Calculated properties

* H-covered Si(111), reaction SnCl4(g) + H* → SnCl3* + HCl(g) (exchange with a surface group; the two bonds swap partners) at a surface Si atom, 1.15 nm² cell: HSE06-D3(BJ)//r2SCAN+rVV10 (remark: its k-points omit Γ, so the gap may be too wide; other bonds change too) theoretical thin-slab Eg including surface states after reaction and desorption of any gaseous byproduct 1.68 eV, energy of the slab's highest occupied state with respect to vacuum after reaction and desorption of any gaseous byproduct -6.21 eV, post-reaction slab LUMO (vs. vacuum, any volatile product removed) -4.53 eV
* amorphous SiO₂ surface bearing 4.1 Si-CH₃ groups per square nanometer, etch step (*O)3Si(CH3) + HF(g) + HF(g) → (*O)3SiF + CH4(g) + HF(g) (HF replacing CH3, with a second HF as the proton's relay), initial d(Si-O) = 1.61, 1.64, 1.66 Å and d(Si-C) = 1.84 Å at the reacting Si, 1.84 Å bond broken, cell area 1.45 nm²: HSE06-D3(BJ)//r2SCAN+rVV10 (remark: one patch of a glass that a learned potential made; one site of one small amorphous model) theoretical energy gap Eg of the thin slab with its surface states prior to the reaction 6.96 eV, E_HOMO (slab, before reaction, vs. vacuum) -7.94 eV, slab LUMO energy vs. vacuum before the reaction step -0.98 eV, theoretical HOMO–LUMO gap of the thin slab at the transition state, including surface states 6.89 eV
* β-Si3N4(0001) with 6.0 NH2 and 6.0 NH per nm², etch step (*N)SiF3 + MeOH(g) → *NH + SiF3(OCH3)(g) (MeOH breaking the last Si-N back bond; once the site has reacted with 2 HF; the site also has a dative bond), 1.50 nm² cell: HSE06-D3(BJ)//r2SCAN+rVV10 (remark: the reference surface relaxed to a lower form) theoretical energy gap Eg of the thin slab with its surface states prior to the reaction 4.61 eV, E_HOMO (slab, before reaction, vs. vacuum) -5.58 eV, slab LUMO energy vs. vacuum before the reaction step -0.98 eV, theoretical band gap Eg of the thin slab after reaction (surface states included, any gas-phase product removed) 4.16 eV, E_HOMO − E_vac of the slab (after the step, any gaseous product desorbed) -4.89 eV, E_LUMO of the reacted slab (E_vac = 0, any gas product removed) -0.72 eV